Task: estimate the N12-SX result for In2BP2As in Cm.
Answer: calculated min. direct gap 1.051 eV

Q: What does CAM-B3LYP give for KLiSe in P4/nmm?
A: The calculated bandgap is 6.3 eV.

Q: What does rVV10 give for RePt3S8 in C2/m?
A: The average distance from the Re site to its 6 nearest neighbors is 2.439 Å.

Q: What does PBEsol+DMFT give for LaRuGe in P4/nmm?
A: The calculated bandgap is 0.0 eV.